DFT results

Crystal  Space group  Case  Method  Remark  Formation enthalpy [eV per atom]  lab value
Sr3IrC3P2N  Pm  -  N12  -  -0.25  -
trigonal PtHf4Se6Te4  P3m1, trigonal  -  r2SCAN+D3(BJ)  -  -1.14  -
Ni8SnAs2  P-1  -  PET-OMat-S (machine-learned potential)  -  -0.19  -
monoclinic intermetallic Ba4AuAg2  C2/m, monoclinic  -  r2SCAN+SOC  doubtful: it includes the strain energy of another functional's geometry  -0.37  -
orthorhombic La2SeSTe4  Amm2, orthorhombic  nanosheet, number of layers: 1  MS0  doubtful: it includes the strain energy of another functional's geometry  -1.38  -
rhombohedral intermetallic Ti2Pt3Zn2  R-3m, rhombohedral  -  PBEsol  -  -0.69  -
monoclinic Ga2AuAgZrMg2  P2/m, monoclinic  -  PET-MAD-S 1.6 (machine-learned potential)  -  -0.39  -
monoclinic Ir2I5Br  Cm, monoclinic  -  HSE06  doubtful: it includes the strain energy of another functional's geometry  -0.42  -
tetragonal SrHfO3 (strontium hafnium oxide)  P4/mbm, tetragonal  -  BLYP  -  -3.63  SrHfO3 (monoclinic): formation enthalpy -1827 kJ/mol
monoclinic AuCsTe2Se  C2/c, monoclinic  -  HSE06  -  -0.51  -
tetragonal intermetallic Ti2CrCo  P4/mmm, tetragonal  -  MACE-MPA-0 (machine-learned potential)  -  -0.22  -
tetragonal intermetallic CoPtCu  I4mm, tetragonal  -  LDA  doubtful: it includes the strain energy of another functional's geometry  0.03  -
monoclinic Mo4NbSSe9  Cm, monoclinic  nanosheet, number of layers: 1  r2SCAN  doubtful: it includes the strain energy of another functional's geometry  -0.79  -
monoclinic HfZrTaS6 (hafnium zirconium tantalum sulfide)  Cm, monoclinic  -  PET-OMat-S (machine-learned potential)  doubtful: it includes the strain energy of another functional's geometry  -1.37  -
monoclinic Pb3SnCa2Sr2Te8  C2/m, monoclinic  -  HSE06  -  -1.12  -
rock-salt ZnO  -  -  r2SCAN  -  -1.56  ZnO (wurtzite, P63mc): formation enthalpy -83.17 kcal/mol